Formula	System	Functional	Remark	Result
amorphous SiO2 with 4.1 OH per nm²	reaction O-[C4H12NSi]* + WF6 → O-WF5* + [C4H12NSi]F at a full inhibitor layer of bis(dimethylamino)dimethylsilane (bound by SiMe2(NMe2)2 + H* → SiC4H12N* + C2H7N; 2.1 per nm²), 1.45 nm² cell, gas at 10 Pa	transition-state theory on rev-vdW-DF2//r²SCAN+rVV10	not checked against measurements; one patch of a glass that a learned potential made; the slab has a lower form; with estimated vibrations	base-10 logarithm of the unimolecular rate constant from the adsorbed state in s⁻¹ at 400 °C -1.7
bare Ru(0001)	reaction [C4H7O2]* + Ru(EtCp)2 → EtCp* + [C4H7O2]Ru(EtCp)* (Ru(EtCp)2 = bis(ethylcyclopentadienyl)ruthenium) at a full inhibitor layer of butanoic acid (bound by nPrCOOH → C4H7O2* + ½ H2; 6.3 per nm²), 1.57 nm² cell, gas at 10 Pa	transition-state theory on rev-vdW-DF2//r²SCAN+rVV10	not checked against measurements; a structure isn't fully relaxed; a surface atom is drawn up, over an unknown barrier; from a constrained structure, not a true saddle; its electronic state is in doubt; with estimated vibrations	base-10 logarithm of the unimolecular rate constant from the adsorbed state in s⁻¹ at 250 °C -95.9